According to TASK, an isolated sheet of SrPbZn2O2S2 in P3m1 (1 monolayer) (remark: doubtful) has an E_vac − E_CBM of 5.61 eV. According to HSEsol, an isolated sheet of InSeF in C2/m (1 monolayer) has an E_vac − E_CBM of 3.95 eV. According to rev-vdW-DF2, the (100) facet of Pb2CdS3 in Imm2 (8.4 Å thick) has an E_vac − E_CBM of 3.82 eV. At the DFT (LDA) level, the (001) surface of Y2Se3 in Fddd (6.0 Å film) shows an E_vac − E_CBM of 3.56 eV. At the hybrid DFT (HSE06) level, the (11-20) surface of KNaTeBr6 in P312 (11.0 Å film) shows an E_vac − E_CBM of 4.98 eV. At the r2SCAN+rVV10+SOC level, an isolated sheet of Sb6S4Te5 in Cm (2 layers thick) (remark: doubtful) shows an E_vac − E_CBM of 4.50 eV. According to HSE06+D3, an isolated sheet of InGaSTe in R3m (1 monolayer) (remark: doubtful) has an E_vac − E_CBM of 4.09 eV. According to HISS, the (11-20) facet of BaLaNO in R3m (7.5 Å thick) has an E_vac − E_CBM of 0.91 eV.